First-principles data

According to HSE06-D3(BJ)//r²SCAN+rVV10, the reaction SiH2Cl2(g) + NH2* → NH(SiH2Cl)* + HCl(g) (exchange with a surface group; the molecule's Si atom gives one of its own H atoms to the leaving group, and takes the surface's) at a surface Ga atom on otherwise H-covered GaN(0001) (H on three top atoms in four, a neighbouring Ga bears H, 1.05 nm² cell) (remark: not checked against measurements; a barrierless path may exist; a higher saddle may lie on the way; other bonds change too; the products lie above the transition state; the saddle covers only a later part of the step; the surface rearranged as it relaxed) has an activation energy from the start of the reaction path of 1.74 eV and a relative energy of the transition state (zero = separated reactants) of -0.59 eV.
At the rev-vdW-DF2//r²SCAN+rVV10 level, the reaction O-Al(OMe)2* + H2O → O-Al(OH)(OMe)* + MeOH (co-reactant's ligand exchange; following O-H* + Al(OMe)3 → O-Al(OMe)2* + MeOH; the grafted Al is bonded to one O and one OH of the surface) on α-cristobalite SiO2(101) with 4.9 single silanols per nm² (1.63 nm² cell) (remark: r2SCAN+rVV10 missed its lab check on barriers) shows an activation energy from the adsorbed state of 0.36 eV, a transition state energy E_TS referenced to the non-interacting reactants of -0.64 eV and a reverse activation barrier E_a,r with respect to the adsorbed products of 0.08 eV.